Simulation summary

the reaction of Si(OH)₃-OH with the H₂PO₄⁻ ion in water that breaks the Si-O bond (3 further explicit waters, etchant at 1 mol/L, associative path) was studied in ωB97M-V/SMD//B3LYP-D4 (remark: this method missed its lab check), where its G(TS3, Si-O breaking) − ΣG(isolated reactants) at 25 °C equals 52.0 kJ mol⁻¹.

A nearest-neighbor Oᵢ–Vac_{Si} pair in cubic RuSi (ruthenium silicide) (Pm3̄m) was studied in LAK + defect scattering theory (remark: not checked against measurements), where its residual resistivity per atomic percent in the dilute limit equals 36.9 μΩ cm per at.%.

Within ωB97M-V//ωB97X-D3(BJ), the reactant complex (RC) for the ligand-exchange reaction Nb(CH₃)₂Cl₃ + Al(CH₃)₃ → Nb(CH₃)₃Cl₂ + Al(CH₃)₂Cl in the gas phase (singlet) (remark: not checked against measurements) is found to have an enthalpy minus the summed enthalpies of the isolated reactants, all at 298 K of -32.8 kJ mol⁻¹.

a single N atom on free-standing nanoporous graphene (one hexagon of six C atoms removed, 6 pore-edge atoms substituted by O) (at the transition state for passing through) was studied in r2SCAN+rVV10 (remark: bonds of the sheet break open), where its absolute height relative to the sheet midplane equals 0.58 angstrom, its Bader charge on N equals -1.41 e, its magnetic moment on N within the projector augmented-wave sphere equals 0.00 μB, its shortest distance between the guest N and the C atoms of the sheet equals 1.30 angstrom, its max. atomic displacement (sheet) equals 1.44 angstrom and its deformation energy E_def of the sheet equals 6.00 eV.

Within HSE06 ΔSCF, an Al atom (bonded to 3 N at 1.86 to 1.90 Å and 1 Se at 2.38 Å; bonded to the added Se; 1.0 Å into the Al0.25Ga0.75N from the interface at the metal face (0001) of Al0.25Ga0.75N) at an N dangling bond (backed by two Si and one Al) with Se in place of the N (charge +2; 1.4 Å into the amorphous Si3N4 from the interface at the metal face (0001) of Al0.25Ga0.75N) in a stack of Si₃N₄ on the polar planes of Al₀.₂₅Ga₀.₇₅N (remark: atoms' shifts narrowly missed their lab check; one small model of the interface; includes a wider rearrangement of the stack; its carriers may lie in a trap of the stack's own; a bond of the stack has broken; the frozen core made Al's shifts 12% off in test molecules) is found to have an Al 2p core-level shift relative to the mean binding energy inside defect-free Al₀.₂₅Ga₀.₇₅N of 0.80 eV.

Within rev-vdW-DF2 on r2SCAN+rVV10 geometries, the reaction Si-N + HCl → Si-Cl + H-N of one molecule with one Si-N bond in amorphous Si₂N₂O network (at one 1.72 Å bond picked for a low transition state, with the attacked Si bonded to 1 O and 3 N, and the leaving N to 3 Si at angles of 87° and 122° to the bond) (remark: not checked against measurements; a learned potential made the glass) is found to have an E(pre-reaction complex) − E(empty glass) − E(free molecule) of 0.33 eV.

An In atom (bonded to 5 O; 3.59 Å from the defect) at an O vacancy holding one H (charge -1; as H on metal; the missing O was bonded to 1 In, 1 Ga and 1 Zn; nearest metals Ga at 1.5 Å, Zn at 1.7 Å, In at 2.3 Å, Zn at 3.0 Å and Zn at 3.3 Å) in low-density amorphous structure of InGaZnO₄ at 5.24 grams per cubic centimetre was studied in r²SCAN (remark: not checked against measurements; a learned potential made the glass; it may ionize in a larger cell; metals trap two of the electrons, and in HSE06 such forms are almost never as stable as charge +1; without the cell's charged background, about 0.2 eV higher per unit of positive charge; with the core hole its sign may differ), where its In 1s binding energy shift without final-state effects, relative to the In average in the defect-free film equals -0.07 eV and its initial-state chemical shift of the In 1s XPS binding energy from the same atom's defect-free value equals -0.04 eV.

Within r²SCAN, Mo diffusion by exchange with a vacancy in orthorhombic TiSi (titanium silicide) (Pnma) (on Ti's site, paired with a vacancy of Ti, axes b < c < a) (remark: not checked against measurements; activation energies built on it missed their lab check) is found to have an Em along [010] of 3.89 eV, an upper-bound activation energy for migration in three dimensions of 4.12 eV and a highest saddle-point energy for solute jumps, relative to the most stable solute–vacancy pair of 3.89 eV.